Calculated properties

Crystal & System & Method & Remark & Average initial-state Ru 3d BE shift due to the defect for the 2 atoms in the lower-valued of 2 groups 2.8 Å from its center [eV] & Initial-state Ru 3d core-electron binding energy shift (ΔCEBE) induced by the defect on one atom lying 2.8 Å from its centre, the higher in value of 2 classes at that radius [eV] & O 1s ΔBE due to the defect (initial state, single atom, r = 3.2 Å from the defect centre) [eV] & O 1s ΔBE due to the defect (initial state, single atom, r = 3.5 Å from the defect centre) [eV] & Ru 3d ΔBE due to the defect (initial state, single atom, r = 3.5 Å from the defect centre) [eV] & Defect-induced initial-state Ru 3d binding-energy shift averaged over 2 atoms 3.7 Å from the defect center [eV] \\
\hline
Ru(0001)/a-SiO$_2$/Ru(0001) stack with 1.1 extra O atoms per nm² & Si on Ru's site (in the electrode's outer plane; nearest its centre are Si at 0.0 Å, Ru at 2.5 Å and Ru at 2.5 Å) in a stack & PBEsol on r²SCAN geometries & atoms' shifts narrowly missed their lab check; one small model of the interface & -0.08 & 0.17 & -1.07 & -0.10 & -0.03 & -0.05 \\